We ran r2SCAN+rVV10 on the reaction O-Sn(NMe2)2(OH)* + H2O → O-Sn(NMe2)(OH)2* + HNMe2 (co-reactant's ligand exchange; following O-H* + Sn(NMe2)4 → O-Sn(NMe2)3* + HNMe2 and then O-Sn(NMe2)3* + H2O → O-Sn(NMe2)2(OH)* + HNMe2; the grafted Sn is bonded to one O of the surface) on α-cristobalite SiO2(101) with a single-silanol surface concentration of 4.9 × 10¹⁴ cm⁻² (1.63 nm² supercell) and found that its theoretical electronic gap of the thin slab model with its surface states prior to the reaction step is 3.56 eV, its theoretical band gap E_g of the thin slab with surface states at the transition-state geometry is 3.16 eV and its theoretical thin-slab E_g including surface states after reaction and desorption of any gaseous byproduct is 3.47 eV.

When the reaction Al-N-H* + SiH2I2 → Al-N-SiH2I* + HI (next cycle's ligand exchange; following N-H* + AlMe3 → N-AlMe2* + CH4 and then N-AlMe2* + NH3 → N-AlMe(NH2)* + CH4 and then N-AlMe(NH2)* + NH3 → N-Al(NH2)2* + CH4; the grafted Al is bonded to one N and two NH2 of the surface) on β-Si3N4(0001) with 6.0 NH2 and 6.0 NH per nm² (1.50 nm² cell) is calculated with HSE06-D3(BJ)//r2SCAN+rVV10, the theoretical electronic gap of the thin slab model with its surface states prior to the reaction step is 4.17 eV, the vacuum-aligned highest occupied eigenvalue of the initial slab is -5.02 eV, the E_LUMO − E_vac of the slab before reaction is -0.85 eV, the theoretical thin-slab E_g including surface states after reaction and desorption of any gaseous byproduct is 4.47 eV, the top of the slab's occupied states referenced to vacuum after the step once any gaseous product has left is -5.65 eV and the slab LUMO energy relative to vacuum after the reaction step (any gaseous product removed) is -1.18 eV.

When the etch step (*Ge)SiCl3 + *Ge-Cl → *Ge + *Ge + SiCl4(g) (SiCl4 leaving, with a neighbour's Cl; once the site has reacted with 2 Cl2) on (2×1) Si0.5Ge0.5(100) with one chlorine atom chemisorbed on each atom of the surface dimers (at the Si that starts bonded to Cl at 2.07, Cl at 2.07, Cl at 2.08, Cl at 2.68 and Ge at 2.55 Å, whose 2.55 Å bond breaks, 1.22 nm² cell) is calculated with HSE06-D3(BJ)//r2SCAN+rVV10 (remark: includes the strain of a crowded layer; its k-points omit Γ, so the gap may be too wide; may include the relief of strain in an etched pit; one random arrangement of the alloy), the theoretical E_g (thin slab with surface states, after the step, any gaseous product desorbed) is 1.10 eV, the position of the slab's highest occupied electronic level after the step and loss of any gaseous product (vacuum level set to zero) is -6.75 eV and the lowest unoccupied energy level of the slab relative to vacuum after the reaction step and removal of any gaseous product is -5.64 eV.

We ran HSE06-D3(BJ)//r2SCAN+rVV10 on the reaction O-H* + Zr(MeCp)2Me(OMe) → O-Zr(MeCp)2(OMe)* + CH4 (first ligand exchange) on (-111) surface of monoclinic ZrO2, hydroxylated with 4.5 bridging OH per nm² (1.33 nm² supercell) and found that its theoretical electronic gap of the thin slab model with its surface states prior to the reaction step is 5.54 eV, its vacuum-aligned highest occupied eigenvalue of the initial slab is -7.23 eV, its E_LUMO − E_vac of the slab before reaction is -1.69 eV, its theoretical band gap E_g of the thin slab with surface states at the transition-state geometry is 4.54 eV, its theoretical thin-slab E_g including surface states after reaction and desorption of any gaseous byproduct is 4.35 eV and its top of the slab's occupied states referenced to vacuum after the step once any gaseous product has left is -5.63 eV.